La2Fe2O3S2 (space group I4/mmm), neutral vacancy on the sulfur sublattice (V_S), S-rich by r2SCAN meta-GGA -> defect formation energy 2.99 eV
Mg4P6ON12(211) (space group I-43m), terminated by a half-occupied layer of N, with N beneath, from the bulk band edges by HSE06 hybrid DFT -> electron affinity χ 1.86 eV
Ni2Ge3O8(110) (space group C2/m), O-terminated, with O and Ni beneath by r²SCAN+U -> surface formation energy 1.39 J m-2
La2SnO2S3 (space group Pnma), (001) surface, ending in half a plane of La4S6 over Sn by r2SCAN meta-GGA -> surface formation energy 0.70 J m-2
Ir4PtAl5(001) (space group P4/mmm), terminated by a half-occupied layer of Pt, with Al beneath by r2SCAN meta-GGA -> work function Φ 5.16 eV
Sr2ScAlSe5(100) (space group Cmc2_1), terminated by a half-occupied layer of Sr2ScAlSe5, with Sr2ScAlSe5 beneath, from the bulk band edges by r²SCAN+rVV10 -> IP 5.17 eV
wurtzite aluminium nitride, lanthanum substituting for aluminum (La_Al) by r²SCAN with HSE06 band edges (remark: further charges may be stable) -> ε(0/+) − E_v 0.90 eV, E_c − ε(0/+) 4.70 eV
MnRu (space group Pm-3m), (100) surface, ending in Ru over Mn by r2SCAN meta-GGA -> work function Φ 4.00 eV
dysprosium(III) chloride (DyCl3) (space group Cmcm), (001) slab, Cl-terminated, with DyCl beneath, from the bulk band edges by HSE06 hybrid DFT (remark: 4f levels left out) -> IP 8.66 eV
Pt3CuAg2(10-11) (space group P-3m1), Pt-terminated, with Cu beneath by r2SCAN meta-GGA -> work function Φ 5.11 eV
corundum (aluminium oxide), chlorine substituting for oxygen neighboring a vacancy on the aluminum sublattice (Cl_O–V_Al) by PBE0 (remark: Cl_O–v_Al(+2) can rearrange into a lower defect; Cl_O–v_Al can rearrange into a lower defect; the host may rearrange around v_Al(+1); v_Al can rearrange into a lower defect) -> binding energy for Cl_O (q = +1) + V_Al (q = +1) ⇌ (Cl_O-V_Al) (q = +2) (positive if bound) 2.80 eV
ThRhGa (space group P-62m), dilute solid solution of aluminum by r2SCAN meta-GGA (remark: it replaces Ga) -> heat of solution ΔH_sol at the solubility limit -0.02 eV, ΔV 0.7 Å³ per solute atom